Task: estimate the PW6B95-D3(BJ)//ωB97X-D3(BJ) result for the gas-phase reaction CH3CH2SH + SiH(NH2)3 → H2 + Si(NH2)3(SCH2CH3) (second reactant: a molecular model of a hydride on nitride; surface modeled: silicon nitride) (remark: not checked against measurements).
Answer: H(products) − H(reactants) at 298 K -57.0 kJ mol⁻¹

Q: What does ωB97M-V//PBE0-D3(BJ) give for the gas-phase reaction Al(N(CH3)2)2(CH3) → Al(N(CH3)2)2 + CH3 (remark: not checked against measurements)?
A: The 298 K enthalpy of reaction is 367.5 kJ mol⁻¹.

Q: What does PBE0-D3(BJ)//ωB97X-D3(BJ) give for the gas-phase oxidative addition MoBr4 + NH3 → MoH(NH2)Br4 (remark: the same calculation in ωB97M-V missed its lab check on transition metals' reaction enthalpies)?
A: The H(products) − H(reactants) at 298 K is 96.1 kJ mol⁻¹.

Task: estimate the ωB97M(2)//PBE0-D3(BJ) result for the gas-phase reaction cyclo[C(CH(CH3)2)CH2CH2C(CH3)CHCH] → cyclo[C(CH3)CH2CH2C(CHCH3)CHCH] + CH3.
Answer: 298 K enthalpy of reaction 291.4 kJ mol⁻¹

Q: What does ωB97M-V//ωB97X-D3(BJ) give for the gas-phase reaction Mo(MeCp)(CO)(NO) + Si(OH)(NH2)3 → MoH(OSi(NH2)3)(MeCp)(CO)(NO) (second reactant: a molecular model of a silanol on nitride; surface modeled: silicon nitride) (remark: not checked against measurements)?
A: The H(products) − H(reactants) at 298 K is -111.1 kJ mol⁻¹, the Gibbs free energy of reaction at 100 °C and 1 bar is -36.0 kJ mol⁻¹, the Gibbs free energy of reaction at 200 °C and 1 bar is -14.7 kJ mol⁻¹, the Gibbs free energy of reaction at 300 °C and 1 bar is 6.8 kJ mol⁻¹ and the Gibbs free energy of reaction at 400 °C and 1 bar is 28.2 kJ mol⁻¹.

Task: estimate the RPBE//PBE0-D3(BJ) result for the gas-phase reaction Zr(CH3O)(MeCp)2(CH3) → Zr(CH3O)(MeCp)2 + CH3 (remark: not checked against measurements).
Answer: 298 K enthalpy of reaction 200.8 kJ mol⁻¹

Q: What does CCSD(T)//PBE0-D3(BJ) give for the gas-phase reaction NiCl2 + SiH4 → NiHCl + SiH3Cl (remark: not checked against measurements; the program warned about an electronic state; a large T1 diagnostic)?
A: The molar enthalpy of reaction, Δ_rH_m, at 298 K is 49.9 kJ mol⁻¹.

Task: estimate the PBE0-D3(BJ) result for the gas-phase reaction Sn(nBu)Cl3 → SnHCl3 + C4H8 (C4H8: 1-butene) (remark: not checked against measurements).
Answer: molar enthalpy of reaction, Δ_rH_m, at 298 K 139.5 kJ mol⁻¹ and reaction entropy change at 298 K, 1 bar 163 J/(mol K)

Task: estimate the r²SCAN-D4//PBE0-D3(BJ) result for the gas-phase reaction Zn(tBu)Cl → ZnHCl + Me2C=CH2 (remark: not checked against measurements).
Answer: molar enthalpy of reaction, Δ_rH_m, at 298 K 77.3 kJ mol⁻¹

Task: estimate the r²SCAN-D4//PBE0-D3(BJ) result for the gas-phase reaction SiMe2(OMe)2 + NH3 → SiMe2(NH2)(OMe) + MeOH (remark: not checked against measurements).
Answer: molar enthalpy of reaction, Δ_rH_m, at 298 K 52.4 kJ mol⁻¹

Q: What does PBE0-D3(BJ) give for the gas-phase reaction Al(N(CH3)2)2Br → Al(N(CH3)2)(CH3N)Br + CH3 (remark: not checked against measurements)?
A: The 298 K enthalpy of reaction is 353.8 kJ mol⁻¹ and the ΔS at 298 K and 1 bar is 192 J/(mol K).

Task: estimate the r²SCAN-D4//PBE0-D3(BJ) result for the gas-phase reaction Ti(OiPr)4 + H2O → Ti(OH)(OiPr)3 + iPrOH (remark: not checked against measurements).
Answer: molar enthalpy of reaction, Δ_rH_m, at 298 K 15.8 kJ mol⁻¹